Compound  Space group  Functional  Magnetic moment [μB/atom]
Y2CoZn  P4/mmm  OFR2  0.14